Computed values

the reaction MoO(OH)* + H* → MoO* + H2O* on Mo(110) / harmonic transition-state theory on rev-vdW-DF2 (remark: this method missed its lab check on barriers; the saddle is only one stage's, and another may be higher; DFT didn't follow the whole path) / log10(k<sub>f</sub>/s⁻¹) at 200 °C, per site at unit coverages -7.2 / log10(k<sub>f</sub>/s⁻¹) at 300 °C, per site at unit coverages -3.5 / log10(k<sub>f</sub>/s⁻¹) at 400 °C, per site at unit coverages -0.9 / lg(k<sub>rev</sub>/s⁻¹) at 300 °C, site-normalised, unit coverages 10.1
CH<sub>3</sub>C(O)<sub>2</sub>CHC(CH<sub>3</sub>)O + O → CH<sub>3</sub>C(O)<sub>2</sub>CHC(CH<sub>2</sub>)O + OH reaction with all species adsorbed on Ru(10-15) / harmonic transition-state theory on r2SCAN+rVV10//rev-vdW-DF2 (remark: the same calculation in rev-vdW-DF2 missed its lab check on barriers) / log10(k<sub>f</sub>/s⁻¹) at 200 °C, per site at unit coverages 0.2 / log10(k<sub>f</sub>/s⁻¹) at 300 °C, per site at unit coverages 2.3 / log10(k<sub>f</sub>/s⁻¹) at 400 °C, per site at unit coverages 3.9 / lg(k<sub>rev</sub>/s⁻¹) at 300 °C, site-normalised, unit coverages -0.6
the reaction CH2OH* → CHOH* + H* on Ni/Si-terminated NiSi(111) / harmonic transition-state theory on r2SCAN+rVV10//rev-vdW-DF2 (remark: the same calculation in rev-vdW-DF2 missed its lab check on barriers; the barrier may be too low, as DFT didn't follow the whole path) / log10 of the rate constant of the forward reaction in s⁻¹ at 200 °C 1.6 / log10 of the rate constant of the forward reaction in s⁻¹ at 300 °C 3.7 / log10 of the rate constant of the forward reaction in s⁻¹ at 400 °C 5.2 / lg(k<sub>rev</sub>/s⁻¹) at 300 °C, site-normalised, unit coverages 2.4
CH<sub>2</sub>OH* → CHOH* + H* on Rh(211) / harmonic transition-state theory on r2SCAN+rVV10//rev-vdW-DF2 (remark: the same calculation in rev-vdW-DF2 missed its lab check on barriers; the slab's lower magnetic state isn't used) / log10 of the rate constant of the forward reaction in s⁻¹ at 200 °C 11.8 / log10 of the rate constant of the forward reaction in s⁻¹ at 300 °C 12.1 / log10 of the rate constant of the forward reaction in s⁻¹ at 400 °C 12.3 / lg(k<sub>rev</sub>/s⁻¹) at 300 °C, site-normalised, unit coverages 7.1
surface step ScI<sub>3</sub>* + AlH<sub>2</sub>* → AlH<sub>2</sub>I* + ScI<sub>2</sub>* on the Al/Sc-terminated (111) face of Al<sub>3</sub>Sc / harmonic transition-state theory on RPBE//rev-vdW-DF2 / log10(k<sub>f</sub>/s⁻¹) at 200 °C, per site at unit coverages -0.8 / log10(k<sub>f</sub>/s⁻¹) at 300 °C, per site at unit coverages 1.5 / log10(k<sub>f</sub>/s⁻¹) at 400 °C, per site at unit coverages 3.1 / lg(k<sub>rev</sub>/s⁻¹) at 300 °C, site-normalised, unit coverages 9.9
AlH<sub>3</sub>Cl* → AlH<sub>2</sub>Cl* + H* on Al/Ni-terminated NiAl(110) / harmonic transition-state theory on r2SCAN+rVV10//rev-vdW-DF2 (remark: the same calculation in rev-vdW-DF2 missed its lab check on barriers) / log10 of the rate constant of the forward reaction in s⁻¹ at 200 °C 12.8 / log10 of the rate constant of the forward reaction in s⁻¹ at 300 °C 12.9 / log10 of the rate constant of the forward reaction in s⁻¹ at 400 °C 12.9 / lg(k<sub>rev</sub>/s⁻¹) at 300 °C, site-normalised, unit coverages 11.5
reaction Mo((CH3)3CNH)(NH3)* → Mo((CH3)3CNH)(NH2)* + H* on Mo/N-terminated β-Mo2N(001) / harmonic transition-state theory on r2SCAN+rVV10//rev-vdW-DF2 (remark: the same calculation in rev-vdW-DF2 missed its lab check on barriers; the program warned about an electronic state) / log10 of the rate constant of the forward reaction in s⁻¹ at 200 °C 7.7 / log10 of the rate constant of the forward reaction in s⁻¹ at 300 °C 8.5 / log10 of the rate constant of the forward reaction in s⁻¹ at 400 °C 9.1 / lg(k<sub>rev</sub>/s⁻¹) at 300 °C, site-normalised, unit coverages -2.7
the reaction SiClF* → SiCl* + F* on Si-terminated CoSi2(111) / harmonic transition-state theory on RPBE//rev-vdW-DF2 / log10 of the rate constant of the forward reaction in s⁻¹ at 200 °C 2.8 / log10 of the rate constant of the forward reaction in s⁻¹ at 300 °C 4.5 / log10 of the rate constant of the forward reaction in s⁻¹ at 400 °C 5.8 / lg(k<sub>rev</sub>/s⁻¹) at 300 °C, site-normalised, unit coverages 4.9